Computed values

According to BEEF-vdW, W2NiAg (#25) (under 4 GPa) has a volume of 15.0 Å³ per atom.
At the r²SCAN level, BaScCoO6 (#149) shows a volume of 14.9 Å³ per atom.